First-principles data

Task: estimate the RPBE//rev-vdW-DF2 result for the O-transfer step from adsorbed CH2CO to the Rh(111) surface, CH2CO* → CH2C* + O*.
Answer: intrinsic activation energy of the surface step, from the adsorbed reactant 1.40 eV and transition-state level on the energy profile, with the gas-phase reactant as zero 0.59 eV

Q: What does r²SCAN+rVV10 give for rock salt AlN with Ga on 33.3% of the cation sites (stress-free, one quasi-random Al32Ga16N48 cell) (remark: the same calculation in HSE06 missed its lab check)?
A: The theoretical E_gap (counting any defect levels) is 3.38 eV.

Q: What does r²SCAN on HSE06 geometries give for a V_Si-Ti_Si pair in 4H-SiC (space group P6_3mc, no. 186) (4H polytype, charge -3, spin 1/2, on the hexagonal site of Si and the quasi-cubic site of Si, about C1 symmetry, nucleus: Si with 4 C at 1.83 to 1.91 Å, 1.83 Å from the atom with the most spin, the higher in isotropic coupling's size of 2 such)?
A: The local spin population from Voronoi analysis is 0.004 electrons.

Q: What does PBE0-D3(BJ) give for gaseous [BaH2]2?
A: The d(Ba-H), centre to ligand is 2.412 Å, the partial charge on the central Ba from IAO population analysis is 1.69 e, the QTAIM charge on the central Ba is 1.34 e and the M–M distance, where M is the central atom is 3.176 Å.

Q: What does transition-state theory on rev-vdW-DF2//r²SCAN+rVV10 give for the reaction [C4H10O3Si]H* + MoCl5 → [C4H10O3Si]MoCl4* + HCl at a full inhibitor layer of butyltrihydroxysilane (bound by Si(nBu)(OH)3 → SiC4H11O3* + ½ H2; 5.6 per nm²) on clean (100) surface of TiN (supercell area 1.78 nm², p_gas = 10 Pa) (remark: not checked against measurements; from a constrained structure, not a true saddle; its electronic state is in doubt; the adsorbed precursor is ionized, so this holds only at about one per cell; with estimated vibrations)?
A: The log10[k(400 °C)/s⁻¹] for the adsorbed precursor state reacting is -30.9.

Q: What does r²SCAN with semicore states give for an O atom (bonded to 4 In at 2.12 to 2.38 Å) in amorphous In-Ga-Zn-O (In:Ga:Zn = 10:1:1) (defect-free, melt-quenched sample 1) (remark: such values missed their lab check; a learned potential made the glass)?
A: The ¹⁷O C_Q is 3.54 MHz.

Task: estimate the r2SCAN result for an O atom (bonded to 3 In and 1 Zn; 3.42 Å from the defect) at an O vacancy holding two H (charge 0; as two H on metals; the missing O was bonded to 2 In and 2 Zn; nearest metals Zn at 1.9 Å, In at 2.2 Å, Zn at 2.5 Å, In at 2.5 Å and Zn at 3.0 Å) in amorphous In-Ga-Zn-O (In:Ga:Zn = 3:1:1) (remark: such values missed their lab check; a learned potential made the glass).
Answer: ¹⁷O C_Q 1.69 MHz and quadrupolar asymmetry parameter ηQ 0.46

Q: What does HSE06-D3(BJ)//r²SCAN+rVV10 give for the reaction O-H* + P(NMe2)3 → O-P(NMe2)2* + HNMe2 (first ligand exchange) on α-cristobalite SiO2(101) with 4.9 single silanols per nm² (1.63 nm² cell) (remark: not checked against measurements)?
A: The adsorption energy before reaction, E(adsorbed) − E(separated) is -1.01 eV, the reaction energy ΔE, separated reactants → separated products is -1.01 eV, the energy change from the separated reactants to the separated products, at the energetically preferred site found is -1.11 eV, the pre-desorption reaction energy, from separated reactants to adsorbed products is -1.19 eV and the desorption energy of the gaseous product is 0.18 eV.

Task: estimate the CCSD(T)//PBE0-D3(BJ) result for the gas-phase reaction BiH2(OiPr) → BiH3 + Me2CO (remark: not checked against measurements).
Answer: ΔrH(298 K) 43.7 kJ/mol

Q: What does r²SCAN+rVV10 give for HfCl4 adsorbed on a full inhibitor layer of pentanenitrile (bound by BuCN → C5H8N* + ½ H2; 2.7 per nm²), less one molecule per cell, on bare W(110) (1.48 nm² cell)?
A: The shortest chlorine–tungsten distance, from the molecule to the surface is 2.53 Å, the shortest hafnium–tungsten distance, from the molecule to the surface is 2.84 Å, the h(Hf) of the precursor above the uppermost heavy atom of the unperturbed layer is -0.7 Å and the Bader charge of the adsorbate is -0.73 e.

Q: What does HSE06 give for a V_Si-F_O pair in sinoite (Si2N2O) (charge -2, spin 1/2, about C1 symmetry, nucleus: N with 2 Si at 1.68 Å, with the most spin)?
A: The isotropic ¹⁴N hfcc is 52.3 MHz, the b(¹⁴N) in A∥ = a + 2b is 36.6 MHz, the ¹⁴N nuclear quadrupole coupling constant is 5.15 MHz, the electric field gradient asymmetry parameter is 0.67, the local spin population from Voronoi analysis is 0.782 electrons and the s-projected spin magnetization within the atom's PAW sphere is 0.028 electrons.

Q: What does rev-vdW-DF2 give for Si-terminated NbSi2(10-12) slab with adsorbed cyclo[CCCHCHCH] (remark: this method missed its lab check; the surface itself rearranges)?
A: The formation energy w.r.t. CH4(g) + H2(g) is 5.08 eV.